derived from a search for surface states (r2SCAN) gives monoclinic NbAlO<sub>4</sub> (C2/m) (remark: may differ on a face or cut of like energy) a share of the crystal's semilocal gap that the face keeps of 91 %.
r2SCAN meta-GGA gives ScGeO (P4/nmm) a share of the equilibrium shape on {001} of 5.4 %.
HSEsol predicts that SnMgAsP (I2<sub>1</sub>2<sub>1</sub>2<sub>1</sub>) has a formation energy of -0.37 eV per atom.
r2SCAN+rVV10 gives the (10-11) facet of InHf<sub>2</sub>C MAX phase a surface energy of 2.33 J/m².
r2SCAN meta-GGA gives Hf<sub>5</sub>Y<sub>3</sub>N<sub>8</sub> (R-3m) a density of 10.54 g/cm³, an energy above competing phases of 26 meV/atom, a cohesive energy of 7.13 eV/atom and a states at Fermi level of 0.21 per eV per atom.
r2SCAN meta-GGA gives NaSrCaSi4O10F (P-1) a magnetic moment of 0.00 μB per atom.
r2SCAN+rVV10 predicts that the (010) facet of Y<sub>2</sub>Te<sub>5</sub> (Cmcm) has a work function of 4.97 eV.
r2SCAN, against HSE06's band edges gives Na at an interstitial site in ZrMg<sub>2</sub>O<sub>4</sub> (C2/m) a defect's donor level, below the conduction-band bottom of 0.97 eV and a defect's deepest level, from the nearer band edge of 0.97 eV.
r2SCAN meta-GGA predicts that the (130) facet of IrZr<sub>3</sub>N (Cmcm) has a work function of 3.82 eV.
r2SCAN+U gives FeCaF<sub>5</sub> (P2<sub>1</sub>/c) a density of 3.19 g/cm³ and an energy above competing phases of 15 meV/atom. Experiment gives FeCaF5 (P21/c) a density of 3.22 g/cm³.
r2SCAN meta-GGA gives NiZr<sub>6</sub>Sb<sub>2</sub> (P-62m) a mean linear thermal expansion at 300 K in the full quasi-harmonic approximation by r2SCAN of 8.4 10⁻⁶/K and a share of the positive part of the expansion at 300 K that modes with a negative Grüneisen parameter cancel, by r2SCAN of 0.00 %.
r2SCAN meta-GGA gives Ga<sub>2</sub>Cu<sub>2</sub>Pa (P4/nmm) a density of 9.96 g/cm³, an energy above competing phases of -14 meV/atom, a cohesive energy of 4.28 eV/atom and a states at Fermi level of 0.56 per eV per atom.